Task: estimate the GGA-PBE result for NaAlF$_4$ (Cmcm).
Answer: magnetic moment per atom 0.00 μ_B/atom

Q: What does r2SCAN+rVV10 give for AuNbI$_6$ (C2/c)?
A: The magnetic moment per atom is 0.00 μ_B/atom.

Q: What does r²SCAN give for Ca2Be7N6 (R3)?
A: The magnetic moment per atom is 0.00 μ_B/atom.

Q: What does r2SCAN+U give for MgVICl$_3$ (P3m1)?
A: The magnetic moment per atom is 0.00 μ_B/atom.

Task: estimate the r²SCAN result for SrMnRuP$_2$ (P4/mmm).
Answer: magnetic moment per atom 0.00 μ_B/atom

Task: estimate the HSE result for NaTl$_2$LuF$_6$ (Fm-3m).
Answer: magnetic moment per atom 0.00 μ_B/atom

Task: estimate the r²SCAN result for TlCuZrS$_3$ (Cmcm).
Answer: magnetic moment per atom 0.00 μ_B/atom

Task: estimate the HSE06+D3 result for SrBi$_2$Se$_2$S$_2$ (R-3m).
Answer: magnetic moment per atom 0.00 μ_B/atom

Task: estimate the r2SCAN+rVV10 result for Nb$_2$VS$_4$ (Pc).
Answer: magnetic moment per atom 0.00 μ_B/atom

Q: What does r2SCANh give for TlYSe2 (R-3m)?
A: The magnetic moment per atom is 0.00 μ_B/atom.

Q: What does r2SCAN+U+rVV10 give for K$_3$Fe$_2$Cl$_7$F$_2$ (Cm)?
A: The magnetic moment per atom is 0.00 μ_B/atom.

Q: What does HSE give for La$_2$LuAlO$_6$ (R-3)?
A: The magnetic moment per atom is 0.00 μ_B/atom.

Task: estimate the HSE result for K2S2O7 (C2).
Answer: magnetic moment per atom 0.00 μ_B/atom

Q: What does GGA-PBE give for Fe$_2$B (Fddd)?
A: The magnetic moment per atom is 1.20 μ_B/atom.
In experiments on Fe2B (CuAl2 type, I4/mcm), the saturation moment per atom is 1.27 μB.

Task: estimate the r2SCAN+U result for Na$_5$Ni$_3$F$_{18}$ (P312).
Answer: magnetic moment per atom 0.04 μ_B/atom

Q: What does r²SCAN give for Sr$_2$CuReO$_6$ (P2$_1$/c)?
A: The magnetic moment per atom is 0.00 μ_B/atom.

Q: What does r²SCAN give for U$_2$SiB (Pmn2$_1$)?
A: The magnetic moment per atom is 0.00 μ_B/atom.

Q: What does r²SCAN give for NaCaScO$_3$ (C2)?
A: The magnetic moment per atom is 0.00 μ_B/atom.

Task: estimate the GGA-PBE result for D022-TiGa$_3$ (I4/mmm).
Answer: magnetic moment per atom 0.00 μ_B/atom

Task: estimate the r²SCAN result for Ac$_2$NiCoO$_6$ (R-3).
Answer: magnetic moment per atom 0.30 μ_B/atom

Task: estimate the r²SCAN result for Tc4Al11 (C2/m).
Answer: magnetic moment per atom 0.00 μ_B/atom

Q: What does r²SCAN give for SrMgSe$_2$ (R-3m)?
A: The magnetic moment per atom is 0.00 μ_B/atom.

Q: What does r²SCAN give for PbFCl-type GdOCl?
A: The magnetic moment per atom is 0.00 μ_B/atom.

Task: estimate the r²SCAN result for CuFe$_3$O$_6$ (R32).
Answer: magnetic moment per atom 0.00 μ_B/atom